r2SCAN on HSE06 geometries run on alpha-Al2O3, As atom occupying an O lattice site, charge 0, spin 1/2, about C2 symmetry finished: net spin on all the Al atoms = 0.11 electrons, net spin on all the As atoms = 0.59 electrons, net spin on all the O atoms = 0.30 electrons
hybrid DFT (HSE06) run on AlN, Ge atom occupying an Al lattice site, charge 0, spin 1/2, about Cs symmetry (remark: this charge is never the stable one) finished: net spin on all the Al atoms = 0.17 electrons, net spin on all the Ge atoms = 0.27 electrons, net spin on all the N atoms = 0.55 electrons